Simulation summary

formula	symmetry	case	theory	ZT at optimal n-type doping (T = 300 K, calculated κ_L)
Sr2HfZrN4	R-3m, No. 166	temperature: 300	derived from AMSET without the carriers' screening of phonons (r2SCAN's bands fitted to HSE06's, with spin-orbit coupling), and from the phonons' Boltzmann equation (r2SCAN)	0.08